Computed values

We ran r2SCAN on Li2PbTiO4 (No. 31) and found that its minimum Ti–O interatomic distance is 1.81 Å, its minimum Li–O interatomic distance is 1.95 Å and its minimum Pb–O interatomic distance is 2.35 Å.
We ran r2SCAN+U on NiP3O9 (Pbcm) (remark: elastically unstable) and found that its elastic tensor component C44 is 38.0 GPa, its elastic tensor component C55 is 17.4 GPa and its elastic tensor component C66 is -3.2 GPa.
When Cu8Zn2Ge (No. 12) is calculated with r2SCAN, the elastic tensor component C11 is 225 GPa, the elastic tensor component C12 is 131 GPa, the elastic tensor component C13 is 80.8 GPa, the elastic tensor component C22 is 177 GPa, the elastic tensor component C23 is 127 GPa and the elastic tensor component C33 is 231 GPa.
When Na5YbTaP4 (Cc) is calculated with r2SCAN, the number of 5d electrons per ytterbium atom in filled states is 1.7, the number of 4f electrons per ytterbium atom in filled states is 13.8, the DOS-weighted average of E − E_VBM over occupied Yb 4f states is -0.07 eV, the number of 5d electrons per tantalum atom in filled states is 3.9, the number of 3p electrons per phosphorus atom in filled states is 4.2 and the DOS-weighted average of E − E_VBM over occupied P 3p states is -2.81 eV.
We ran r2SCAN+rVV10 shifted to the HSE06 gap on KAgLa2Br8 (No. 10) and found that its E_onset (direct absorption, α = 1/μm) is 4.13 eV, its computed absorption onset relative to the band gap is 0.33 eV, its E_onset (direct absorption, α = 10/μm) is 5.11 eV, its direct absorption coefficient at 589 nm is 0.00 per μm and its ideal solar cell efficiency for a 0.5 μm thick absorber with direct absorption only is 0.0 %.
We ran r2SCAN on Y2Au5Zn3 (No. 36) and found that its cell volume per atom is 19.0 Å^3/atom.
When Ca4Pt3Au (Pmm2) is calculated with r2SCAN, the reflectivity (450 nm) is 48 %, the reflectivity (550 nm) is 47 %, the reflectivity (633 nm) is 48 % and the reflectivity (650 nm) is 47 %.
When C19H20INO3 (No. 1) is calculated with r2SCAN+rVV10, the magnitude of the I quadrupole coupling constant is 143 MHz and the highest nuclear quadrupole resonance frequency of iodine is 41.7 MHz.
When ThFe2Ge2 (No. 139) is calculated with r2SCAN, the ε2^inter(3 eV) is 12 and the ε2^inter(5 eV) is 10.
We ran r2SCAN on Ag3InGa9 (C2/m) and found that its spectral width of the hyperbolic regime is 0.00 eV and its average imaginary part of the interband relative permittivity (800–2500 nm) is 105.
When BaMgRhIn3 (No. 51) is calculated with r2SCAN, the electric field gradient Vzz at Ba is -6.05 ×10²¹ V/m², the EFG asymmetry parameter η at the Ba site is 0.30, the magnitude of the Ba quadrupole coupling constant is 34.5 MHz, the highest nuclear quadrupole resonance frequency of barium is 17.5 MHz, the electric field gradient Vzz at Mg is -3.34 ×10²¹ V/m² and the EFG asymmetry parameter η at the Mg site is 0.21.
When Na2PdSe2 (No. 36) is calculated with r2SCAN, the mean Bader effective charge QB of Na is 0.85 e, the mean Bader effective charge QB of Pd is 0.01 e and the mean Bader effective charge QB of Se is -0.85 e.